compound, system, method, remark, result
pristine Co(0001), "surface Co atom (bonded to 9 Co, and to Si of the adsorbate; level with the adsorbate-free surface's top heavy atom) beside reacted SiI4 (split into Si (on Co) and 4 × I (on Co)), θ = 1.19 nm⁻²", r²SCAN on r²SCAN+rVV10 geometries, other products may be lower, "Q_Bader of Co (ground state) -0.17 e; q_Bader(Co) with the core hole (hole charge included) -0.22 e; local spin magnetic moment on Co in the ground state 1.59 Bohr magnetons; on-site spin magnetic moment μs of Co (XPS final state, with core hole) 0.32 Bohr magnetons"
added Co atom in a-ZrO₂, "net charge +1, mean of the cells", r²SCAN, a learned potential made the glass, Bader charge of Co at the transition state of migration 0.84 e; total magnetic moment at the transition state of migration 2 Bohr magnetons; distance between Co and the closest neighboring atom in the activated state of migration 1.90 Å; strain energy of the glass at the transition state of migration 1.57 eV